DFT results

| compound | system | method | remark | result |
|---|---|---|---|---|
| bare Ge(100), with buckled dimers (p(2×2)) | Se atom (in HSe; bonded to H, and to Ge of the surface) of reacted H2Se (split into HSe (on Ge) and H (on Ge)), coverage 0.78 per nm² | HSE06 ΔSCF on r2SCAN+rVV10 geometries | its lab check passed, but had no case like this; its calibration, in a metal, may not carry over; other products may be lower | Se 3d5/2 binding energy (referenced to the vacuum level of the adsorbate-free surface, calibrated to one measured line) 59.01 eV |
| bare C54-TiSi2(001) | Se atom (in HSe; bonded to H, and to Si and Ti of the surface) of reacted H2Se (split into HSe (on Si and Ti) and H (on Si and Ti)), coverage 0.64 per nm² | r2SCAN ΔSCF on r2SCAN+rVV10 geometries | its lab check passed, but had no case like this; the thin slab distorts; the surface is metastable, as it has a lower form; its calibration, in a metal, may not carry over; other products may be lower | Se 3d5/2 core-level binding energy (CLBE, Fermi-level reference, aligned to one measured peak) 54.85 eV |